Calculated properties

DFT-PBEsol run on NiPdGeSi (space group Pmn2₁, no. 31), (010) slab, d_slab = 10.9 Å finished: surface energy = 1.61 J/m2
DFT (r2SCAN) run on Ru₂LaP₂ (space group I4/mmm, no. 139), (101) slab, d_slab = 7.6 Å (remark: doubtful: it includes the strain energy of another functional's geometry) finished: surface energy = 1.62 J/m2
DFT-PBE run on Ga₂NP (space group R3m, no. 160), (112̄0) slab, d_slab = 3.6 Å finished: surface energy = 0.34 J/m2
rSCAN run on Te₅Se (space group P2, no. 3), (100) slab, d_slab = 17.4 Å (remark: doubtful: it includes the strain energy of another functional's geometry) finished: surface energy = 0.42 J/m2
DFT (r2SCAN) run on zinc-blende AlP (space group F-43m), (110) surface, 3.9 Å film (remark: doubtful: it includes the strain energy of another functional's geometry) finished: surface energy = 0.83 J/m2
DFT-PBEsol run on Ni (nickel), (001) slab, d_slab = 10.4 Å finished: surface energy = 2.67 J/m2 [measured: Ni (Fm-3m): mean surface energy = 1.94 J/m² (at melting point, in vacuum, zero creep)]
revPBE run on CdMg₂O₃ (space group C2/m, no. 12), (100) slab, d_slab = 13.2 Å (remark: doubtful: it includes the strain energy of another functional's geometry) finished: surface energy = 0.43 J/m2
r2SCAN+SOC run on PtZrGe₂ (space group Pmn2₁, no. 31), (010) slab, d_slab = 18.6 Å (remark: doubtful: it includes the strain energy of another functional's geometry) finished: surface energy = 1.17 J/m2
SevenNet-l3i5 (machine-learned potential) run on BiSc2N3 (space group Immm), (010) surface, 9.6 Å film finished: surface energy = 0.38 J/m2
DFT-PBE run on FeCo (space group Pm3̄m, no. 221), (110) slab, d_slab = 9.9 Å (remark: doubtful: it includes the strain energy of another functional's geometry) finished: surface energy = 2.83 J/m2
RPBE run on Cu3Au-type PtCu₃, (111) slab, d_slab = 8.6 Å (remark: doubtful: it includes the strain energy of another functional's geometry) finished: surface energy = 1.16 J/m2
PET-MAD-S 1.6 (machine-learned potential) run on rock salt zirconium carbide, (110) slab, d_slab = 11.6 Å finished: surface energy = 3.48 J/m2 [measured: ZrC (Fm-3m): mean surface energy = 0.9 J/m²]
DFT-PBE run on SnF₂ (stannous fluoride) (space group P4₁2₁2, no. 92), (001) slab, d_slab = 6.4 Å finished: surface energy = 0.31 J/m2
DFT (LDA) run on AlInO₃ (space group C2/m, no. 12), (100) slab, d_slab = 19.2 Å (remark: doubtful: it includes the strain energy of another functional's geometry) finished: surface energy = 0.75 J/m2
non-SCC DFTB (tight binding) run on SiC (space group P63/mmc), (10-10) surface, 4.9 Å film finished: surface energy = 1.44 J/m2 [measured: SiC (phase not stated): mean surface energy = 2.8 J/m² (ceramic)]
DFT-PBE run on HfZrO₄ (HZO) (space group Pmmn, no. 59), (010) slab, d_slab = 3.6 Å (remark: doubtful: it includes the strain energy of another functional's geometry) finished: surface energy = 0.88 J/m2